Computed values

Ta in Im-3m, (110) surface, 13.9 Å film; rSCAN; N(E) within ~0.2 eV of E_F 1.174 states/eV per atom
ZrPt, (001)-oriented film, ca. 8 Å thick, outermost platinum exchanged for nickel; DFT (PBEsol); N(E) within ~0.2 eV of E_F 0.962 states/eV per atom
AgCuAl, (100)-oriented film, ≈8-Å-thick layer; r2SCAN meta-GGA (remark: doubtful); N(E) within ~0.2 eV of E_F 0.275 states/eV per atom
LiAl3, (111) film, about 12 Å thick, with In for the outermost Al; DFT (PBEsol); N(E) within ~0.2 eV of E_F 0.389 states/eV per atom